Calculated properties

Formula & Space group & Case & Functional & Remark & Net moment [μB per atom] \\
\hline
MnZnO3 & R-3 & - & LDA & - & 0.60 \\
Fe2MgO3 & C2/m & - & N12 & not the ground state & 0.00 \\
EuNi2Si2 & I4/mmm & - & HSE06 & - & 0.00 \\
alpha-VSr2O4 & I4/mmm & under biaxial strain of +1.6% in the (100) plane & r2SCAN+D3(BJ)-ATM & - & 0.14 \\